Simulation summary

formula	symmetry	system	theory	result	expt.
cubic perovskite EuO$_{3}$Ti	-	-	PBE	lattice constant a 3.928 Å; density 6.792 g/cm³; mean distance to the nearest neighbour 2.127 Å; shortest distance from O to its first shell of neighbours 1.964 Å; longest distance from O to its first shell of neighbours 1.964 Å	a = 3.905 Å (cubic perovskite), density 6.952 g/cm³ (perovskite type, X-ray cell volume)
AlAs$_{3}$Ga$_{2}$	Imm2	uniaxial strain ε = +0.8% along [010]	GFN1-xTB (tight binding)	volume 23.3 Å³ per atom	-
Cd$_{3}$HgSe$_{6}$Zn$_{2}$	P3m1	-0.75% equibiaxial strain in (0001)	PET-MAD-S 1.6+D3(BJ) (machine-learned potential)	energy relative to the unstrained cell 0.851 meV/atom; mean in-plane stress, positive in tension -0.671 GPa	-
B$_{2}$GaN$_{4}$Sc	Amm2	uniaxial strain ε = +0.5% along [010]	PBEsol	longest distance from B to its first shell of neighbours 1.711 Å; mean transverse strain -0.099 %	-